Calculated properties

Crystal	Space group	Case	Functional	Conduction band minimum below the vacuum level [eV]
SrBiO2Br	P21/m	(010) face, 4.2 Å slab	r2SCAN+D3(BJ)-ATM	2.71
KHgS	C2/m	(001) face, 14.2 Å slab	r²SCAN	1.84
CaPtH4	Immm	(100) face, 3.9 Å slab	GGA-PBEsol	3.43
Ba2MgF6	-	slab cut parallel to the (100) plane, about 8 Å thick, orientation given in the ordered crystal's axes, with bromine in place of the outermost fluorine	HISS	1.84
gallium orthoniobate	I41md	(110) face, 4.6 Å slab	r²SCAN	4.26
KNaHg2Br6	R-3	(11-20) surface, 3.6 Å film	LDA	3.32
CuGe2As3	Imm2	(100) surface, 4.0 Å film	LDA	4.36
Rb4OBr2	I4/mmm	(100) surface, 13.5 Å film	PBEsol+D3	1.21
V4GaS8	F-43m	(001) face, 4.8 Å slab	GGA-PBEsol	5.21
KCd2Zn2As3	R-3m	(11-20) face, 8.4 Å slab	r²SCAN	3.29
monoclinic germanium oxide	P21/c	(001) face, 4.4 Å slab	LDA	5.64
ordered InP0.4As0.2Sb0.4	Imm2	(100) face, 6.5 Å slab	HSE	4.29
In2TeS4	I4/m	(100) surface, 10.9 Å film	WC	4.56
ordered Mg0.25Hg0.75Se0.25Te0.75	R3m	(11-20) face, 11.3 Å slab	WC	4.33
cadmium diarsenide	P41212	(001) face, 10.3 Å slab	TASK	2.76
ordered Mg0.25Cd0.75S0.25Te0.75	P3m1	(11-20) face, 11.1 Å slab	r²SCAN	3.56